Computed values

A surface Ta atom (bonded to H and 10 Ta; level with the adsorbate-free surface's top heavy atom; one of 2 alike) beside reacted SiH(NMe2)3 (split into C6H18N3Si (on Ta) and H (on Ta)) on bare Ta(110) slab (surface coverage 0.81 nm⁻²) was studied in PBEsol ΔSCF on r2SCAN+rVV10 geometries (remark: its lab check passed, but had no case like this; other products may be lower), where its Ta 4f7/2 core-level binding energy relative to E_F (calibrated against one experimental peak) equals 22.02 eV and its Ta 4f7/2 chemical shift referenced to the substrate's own Ta 4f7/2 line equals 0.45 eV.